crystal  symmetry  functional  shear modulus [GPa]  Young's modulus [GPa]
westerveldite (FeAs)  -  DFT-r2SCAN  87  200
hexagonal Co3ZnGa2  No. 191  DFT-r2SCAN  60  156
monoclinic BaAs2P  No. 5  r2SCAN+rVV10  23  60
tetragonal CsCu2P  No. 141  r2SCAN+rVV10  7  21
hexagonal KTi3Bi5  No. 191  r2SCAN+rVV10  10  28
tetragonal Mg6ZnMnO8  No. 123  r2SCAN+U  114  278
delafossite AgAlO2  No. 166  DFT-r2SCAN  64  171
hexagonal Sc2Mn3Cu9As7  No. 174  DFT-r2SCAN  39  104